Simulation summary

YAuAs₂ (Cmce, #64) / r²SCAN / principal EFG component V_zz at the Y site: 3.24 ×10²¹ V/m² / η_Q(Y): 0.14
C₆H₅Cu₂N₅ (P2₁/c, #14) / HSE / computed direct band gap: 3.01 eV / computed band gap including spin-orbit coupling: 2.99 eV
wurtzite lithium chloride / r²SCAN / stiffness matrix element C11: 38.9 GPa / stiffness matrix element C12: 21.4 GPa / stiffness matrix element C13: 19.1 GPa / stiffness matrix element C33: 39.3 GPa / stiffness matrix element C44: 9.2 GPa
PbS₂O₃ (Pbca, #61) / HSE / computed VBM–CBM gap: 4.77 eV